## 3C-SiC (F-43m), silicon-site rhodium (Rh_Si), 3C polytype, charge 0, spin 1/2, about C3v symmetry, nucleus: C with 4 Si at 1.88 to 1.89 Å, 4.78 Å from the atom with the most spin, mean of 3 alike
HSE06 results
isotropic ¹³C hyperfine coupling constant: 18.6 MHz
¹³C anisotropic hyperfine parameter b (A∥ = a + 2b): 1.18 MHz
spin-up minus spin-down electron count in the atom's Voronoi cell: 0.013 electrons
PAW-sphere s spin population of the atom: 0.003 electrons
atomic p spin population ρ_p (PAW sphere): 0.006 electrons